| crystal | symmetry | case | functional | remark | result |
|---|---|---|---|---|---|
| amorphous InGaZnO_x (In/Ga/Zn molar ratio 2/1/2) | - | O atom (bonded to 3 In and 1 Zn; 2.59 Å from the defect) at interstitial H (charge -1; as a hydroxyl; nearest metals Ga at 2.3 Å, In at 2.4 Å, Zn at 2.7 Å, In at 2.7 Å and Zn at 2.8 Å) | HSE06 on r²SCAN geometries | such values missed their lab check; a learned potential made the glass; it may ionize in a larger cell; metals trap two of the electrons, and in HSE06 such forms are almost never as stable as charge +1 | NQCC C_Q for ¹⁷O 2.31 MHz |
| amorphous InGaZnO_x (In/Ga/Zn molar ratio 1/3/6) | - | Ga atom (neighbours O at 1.85, 1.88 and 1.96 Å; H at 1.55 Å; nearest metal Zn at 2.75 Å; 1.55 Å from the defect) at an O vacancy holding two H (charge 0; as two H on metals; the missing O was bonded to 1 Ga and 3 Zn; nearest metals Zn at 2.0 Å, Zn at 2.1 Å, Ga at 2.6 Å, Zn at 2.8 Å and Zn at 3.3 Å) | HSE06 on r²SCAN geometries | such values missed their lab check; a learned potential made the glass | ⁷¹Ga quadrupole coupling C_Q (eQV_zz/h) 31.5 MHz; EFG asymmetry parameter η 0.82 |
| inward migration of carbon at the Al/Sc-terminated (111) surface of Al3Sc | - | 1.1 C atoms/nm², from its most stable site on the surface to that up to 2.15 Å deep | rev-vdW-DF2 + harmonic transition-state theory | not checked against measurements | decimal logarithm of the rate constant k in reciprocal seconds at 200 °C 5.7; decimal logarithm of the rate constant k in reciprocal seconds at 300 °C 6.9; decimal logarithm of the rate constant k in reciprocal seconds at 400 °C 7.8 |
| BaPtCd2 | Cmcm | r2SCAN structure, axes a < c < b | r²SCAN + spin-orbit coupling + Boltzmann transport with a constant mean free path | not checked against measurements | transverse Lorentz-force magnetoresistance Δρ/ρ (mean over three axes, B × MFP = 100 T nm) 2.8 %; transverse Lorentz-force magnetoresistance Δρ/ρ (mean over three axes, B × MFP = 1000 T nm) 75 %; orbital magnetoresistance with field parallel to current (average of three axes, B times mean free path = 100 T nm) 1.4 %; orbital magnetoresistance with field parallel to current (average of three axes, B times mean free path = 1000 T nm) 23 % |
| amorphous InGaZnO_x (In/Ga/Zn molar ratio 3/1/2) | - | In atom (with a share of the trapped electrons; neighbours O at 2.17, 2.19 and 2.24 Å; nearest metal Zn at 3.09 Å; 2.58 Å from the defect) at interstitial H (charge -1; as a hydroxyl; nearest metals Ga at 2.4 Å, In at 2.6 Å, In at 2.7 Å, Zn at 3.3 Å and In at 3.6 Å) | LAK ΔSCF on r²SCAN geometries | not checked against measurements; a learned potential made the glass; it may ionize in a larger cell; metals trap two of the electrons, and in HSE06 such forms are almost never as stable as charge +1; without the cell's charged background, about 0.2 eV higher per unit of positive charge | In 3d core-level binding energy shift relative to the In average in the defect-free film -1.18 eV |
| bcc W | - | lattice vacancy next to a substitutional Cu dopant, in the lowest form on its migration path | r²SCAN | the same calculation in PBEsol missed its lab check | V_rel -8.6 Å^3 |
| isolated Cu adatom on single-layer WSe2 | - | - | r²SCAN+rVV10 | - | nearest-neighbour distance to Se at the saddle point for the most facile hop 2.40 Å; perpendicular height at the transition state for the most favourable hop, referenced to the clean surface's highest atom 1.74 Å; Bader charge at the saddle point of the lowest-barrier hop 0.19 e; absolute value of the Hirshfeld-projected spin moment on the adatom, easiest-hop TS 0.47 μ_B |
| zincblende GeSi | - | Re on the Si site | r²SCAN with HSE06 band edges | unreliable, as a larger cell changes the relaxation energy greatly | average phonon energy ⟨ħω⟩ for electron trapping at a defect of charge 0 31 meV |
| splitting of SiH2OH* into co-products SiH2* and OH* on the (111) face of molybdenum | - | - | rev-vdW-DF2 | - | d(O–Si) at the transition state for the bond being cleaved 2.56 Å; ν‡ (magnitude of the imaginary frequency, fixed slab) 155 cm⁻¹; net adsorbate charge at the transition state from Bader analysis -0.94 e; ZPE difference between transition state and initial state -0.08 eV |
| Ba2Cd3Bi4 | Cmce, No. 64 | r2SCAN structure, axes a < c < b | r²SCAN + Boltzmann transport with a constant mean free path | this method missed its lab check; without dispersion, so weakly bound layers or chains may lie too far apart; the mean Hall coefficient's sign depends on the scattering that is assumed; may not be converged; so anisotropic that a polycrystal's value can lie far from the mean | ordinary RH (B ∥ a, B → 0, 295 K) 30.8 ×10⁻¹⁰ m³/C; ordinary Hall coefficient for B ∥ b and ωcτ ≪ 1 at 295 K (RH < 0 for electrons) 7.87 ×10⁻¹⁰ m³/C; RH (ordinary, B → 0, B ∥ c, T = 295 K, negative if electron-like) 7.26 ×10⁻¹⁰ m³/C; direction-averaged initial slope dρ_H/dB of the ordinary Hall resistivity at 295 K (negative if electron-like) 15.3 ×10⁻¹⁰ m³/C |
| fragmentation of an isolated In(CF3)3 molecule into In(CF3)2⁻ and CF3 upon electron attachment | - | - | PBE0-D3(BJ)//ωB97X-D3(BJ) | not checked against measurements | reaction threshold energy from thermochemistry at 0 K -0.49 eV |
| amorphous MgSiO3 | - | one H2 molecule, at one cell's bottleneck, in a ring of 4 Mg, 1 Si and 5 O atoms, centred 1.81 Å from the nearest atom of the undisturbed glass, closest contact H to O 1.87 Å | transition-state theory on r²SCAN+rVV10 | not checked against measurements; a learned potential made the glass; bonds of the glass change; counted from a lower form of the glass; uncertain by an order of magnitude or more; a real film may be far more permeable | log10 permeability coefficient (mol m⁻¹ s⁻¹ Pa⁻¹) for that cell at 25 °C, dilute gas -31.7; log10 permeability coefficient (mol m⁻¹ s⁻¹ Pa⁻¹) for that cell at 200 °C, dilute gas -25.0; log10 permeability coefficient (mol m⁻¹ s⁻¹ Pa⁻¹) for that cell at 400 °C, dilute gas -21.7; log10 permeability coefficient (mol m⁻¹ s⁻¹ Pa⁻¹) for that cell at 900 °C, dilute gas -18.2 |
| bare TiN(100) | - | MoOCl4 adsorbed on a full inhibitor layer of bis(dimethylamino)dimethylsilane (bound by SiMe2(NMe2)2 → SiC4H12N* + C2H6N*; 1.1 per nm²), 1.78 nm² cell | transition-state theory on r²SCAN+rVV10 | not checked against measurements; with estimated vibrations | Arrhenius parameter Ea of molecular desorption at 400 °C 5.75 eV; log10 of the frequency factor for molecular desorption in s⁻¹ at 400 °C 18.9; log10 k_des (k_des in s⁻¹) for desorption of the intact molecule at 250 °C -36.5; log10 k_des (k_des in s⁻¹) for desorption of the intact molecule at 400 °C -24.1; log10 k_des (k_des in s⁻¹) for desorption of the intact molecule at 550 °C -16.3 |
| bare amorphous InGaZnO4 | - | surface Ga atom (bonded to 3 O, and to N of the adsorbate; 1.9 Å below the adsorbate-free surface's top heavy atom) beside intact adsorbed Ta(NMe2)5, coverage 0.86 per nm² | r²SCAN ΔSCF on r²SCAN+rVV10 geometries | its lab check passed, but had no case like this; one small patch, and a learned potential made the glass; partly dissociated, with a bond stretched by over 18%; its calibration, in a metal, may not carry over; at best metastable, as a reacted form is lower; a bond of the surface opens | Ga 2p3/2 binding energy (referenced to the vacuum level of the adsorbate-free surface, calibrated to one measured line) 1122.82 eV |
| bare W(110) surface versus an amorphous Si3N4 surface with 4.3 NH2 per nm² and 4.3 NH per nm² | - | initial uptake of HfCl4 after the inhibitor benzaldehyde (100 Pa; a full layer wherever it stays), precursor at 10 Pa | transition-state theory on r²SCAN+rVV10 (no better than guessing on published processes) | this method missed its lab check on sticking probabilities; first steps on ideal surfaces, not a film's selectivity; one patch of a glass that a learned potential made; the limits are for a further step that takes 1 s or no time; the slab has a lower form; this approach missed its lab check on selectivity; uptake on Si3N4 may be too high; uptake on W(110) is rough | lower limit of log10 of the uptake-rate ratio W(110)/Si3N4 at 250 °C -1.5; lower limit of log10 of the uptake-rate ratio W(110)/Si3N4 at 350 °C -4.1; upper end of the range of log10(rate on W(110) / rate on Si3N4) for uptake at 250 °C 0.0; upper end of the range of log10(rate on W(110) / rate on Si3N4) for uptake at 350 °C 0.0 |
| (Ca, Sn)-codoped w-GaN with Ca on 12.5% and Sn on 12.5% of cation sites | - | stress-free, one quasi-random Ga36Ca6Sn6N48 cell | r²SCAN+rVV10 | not checked against measurements | unit-cell dimension a 3.295 Å; unit-cell edge c 5.298 Å |
| N at the coincidence interface of Cu(111) with Ru(0001) | - | one solute atom per 0.72 nm², matched at 13:12 surface cells, rotated by 16.1°, Ru strained by -2.7% and -2.7% | PBEsol | not checked against measurements; an idealized interface, with no sites tried inside the Ru | min E_seg vs. interstitial solute in bulk Cu (E_seg < 0: segregation favored) -1.77 eV |
| interface-adjacent H interstitial in the Al2O3/GaN(0001) heterostructure | - | 2.0 Å into the amorphous Al2O3 from interface 2, the N face, (000-1), of GaN against Al2O3, bonded to 1 O at charge +1, bonded to 2 Al at charge -1 | HSE06 | one site in one model | spin-only total magnetic moment of the supercell, charge state +1 0.00 μ_B; distance from the H atom to its nearest bonded neighbor, O, in the +1 charge state 0.988 Å; IAO atomic charge of H for the defect in charge state +1 0.37 e |
| the gas-phase reaction InH2(iBu) → InH2 + iBu | - | - | a collision-limit estimate on ωB97M-V//PBE0-D3(BJ) | not checked against measurements | log10(k∞,max/s⁻¹) at 200 °C -9.5; log10(k∞,max/s⁻¹) at 300 °C -4.6; log10(k∞,max/s⁻¹) at 400 °C -1.1 |
| amorphous TiO2 with 4.1 OH per nm² | - | bis(dimethylamino)dimethylsilane adsorbed, 1.46 nm² cell | r²SCAN+rVV10 | one patch of a glass that a learned potential made | change in surface dipole moment per simulation cell upon adsorption (positive when its positive end faces outward) 0.98 e Å; zero-point energy (ZPE) contribution to the adsorption energy 0.14 eV; harmonic entropy change of adsorption, ΔS_ads(250 °C, 1 bar) -242 J/(mol K) |
| wurtzite BeO | P63mc | B on Be's site | HSE06 | the host's gap may be too narrow; this method missed its lab check | (+1/−1) transition level above the valence band 7.41 eV; (+1/−1) transition level below the conduction band 2.16 eV |
| α-cristobalite SiO2(101) with 4.9 NH2 per nm² | - | C atom (in C3H9Si; bonded to 3 H and Si; one of 3 alike) of the adsorbed product of the step N-H* + SiMe3(NMe2) → N-SiMe3* + HNMe2, coverage 0.61 per nm² | r²SCAN+rVV10 | one of several forms of this termination; the surface is metastable, as it has a lower form; the product may have lower forms | d_C-H 1.09 Å; d_C-Si 1.87 Å; vertical distance above the highest heavy atom of the adsorbate-free surface 1.7 Å |
| CH3C(O)CC(CH3)O* → CH3C(C)O* + CH3CO* step on ruthenium/silicon-terminated CsCl-type RuSi(110) | - | - | RPBE//rev-vdW-DF2 | - | activation energy from the adsorbed reactant 1.55 eV |
| periclase (MgO) | - | Ni on the Mg site, neutral, 2 unpaired electrons | HSE06 | - | Ni–O distance to the 6 nearest O neighbors 2.11 Å; force constant k of the Ni–O stretch (6 nearest O atoms) 2.1 eV/Å² |
| the aqueous cleavage of the Si-N bond of Si(NHSiH3)3-NH2 (a cluster model of silicon nitride) by HF with H3PO4 | - | 3 further explicit waters, etchant at 1 mol/L, its parts already together, associative path | r²SCAN-D4/SMD//B3LYP-D4 | this method missed its lab check; the change with temperature is unreliable; ωB97M-V's Si-N barriers are far below those from measured etch rates | log10 of the Eyring rate constant per bond (s⁻¹) at 80 °C and 1 M preassociated etchant 2.9; log10 of the Eyring rate constant per bond (s⁻¹) at 160 °C and 1 M preassociated etchant 4.9 |
| GaN (space group P63mc) with 2.08% Mg occupancy of the Ga sites (9.2×10²⁰ Mg atoms per cm³) | - | periodic array of neutral dopants, at the undoped r2SCAN lattice, no spin-orbit coupling | HSE06 on r²SCAN geometries | not checked against measurements | doped-to-undoped band velocity ratio at the Fermi surface, corrected for supercell band folding 1; unfolded spectral weight at the Fermi level 92 %; proportion of the band's wavefunction weight on Mg sites at E = EF 0.5 %; projected weight of the undoped band on the atom to be replaced, at the Fermi surface 0.5 % |
| Pca2_1 Hf0.5Zr0.5O2 (110) slab in vacuum (8 cation layers) | - | polar axis c, Hf and Zr in alternate planes, with 3 × (O added as a peroxide) on each face per 37 Å² cell | r²SCAN+rVV10 | not checked against measurements | interlayer relaxation between cation layers 1 and 2 relative to the bulk (numbered from the surface with the higher vacuum level) 5.9 %; interlayer relaxation between cation layers 2 and 3 relative to the bulk (numbered from the surface with the higher vacuum level) -2.2 %; interlayer relaxation between cation layers 3 and 4 relative to the bulk (numbered from the surface with the higher vacuum level) 2.2 %; interlayer relaxation between cation layers 4 and 5 relative to the bulk (numbered from the surface with the higher vacuum level) -1.0 %; interlayer relaxation between cation layers 5 and 6 relative to the bulk (numbered from the surface with the higher vacuum level) 1.6 %; interlayer relaxation between cation layers 6 and 7 relative to the bulk (numbered from the surface with the higher vacuum level) -2.1 % |
| Al on Ru's site in amorphous Ru50Ti50 | - | mean over sites | RPBE on r²SCAN geometries | the same calculation in r2SCAN missed its lab check; a learned potential made the glass; sites were chosen for an easy hop of the host's atom | activation energy offset from ruthenium self-diffusion by vacancy hopping (migration energy difference minus vacancy binding energy) -0.10 eV |
| 3C-SiC | F-43m | Ir on Si's site | r²SCAN with HSE06 band edges | spin-orbit coupling matters here, and is left out; less sure for a partly filled d or f shell | (+1/0) donor level above the valence band 2.00 eV; (+1/0) donor level below the conduction band 0.22 eV |
| wurtzite Al0.67Sc0.33N with La on 8.33% of the cation sites | - | (0001) film at -1% biaxial strain, one quasi-random Al28Sc16La4N48 cell | r²SCAN+rVV10 | not checked against measurements | vL along c at constant D 8.29 km/s |
| hcp Ca | - | - | PBEsol | not checked against measurements | combined area of the spin-up and spin-down Fermi surfaces 14.4 Å⁻²; average Fermi velocity 4.53 ×10⁵ m/s; DOS at EF 0.911 states/(eV atom) |
| Ti-doped polar orthorhombic ZrO2 (Pca2₁) with Ti on 9.38% of cation sites | - | stress-free, one quasi-random Zr29Ti3O64 cell, uniform polarization reversal with the polar and spacer layers swapping roles | HSE06 on r²SCAN+rVV10 geometries | not checked against measurements; the band's highest image may be no saddle; may be too low, as this method's own top may lie elsewhere; another path to the same state is lower | energy barrier to polarisation reversal, ΔEb 16.0 meV per formula unit |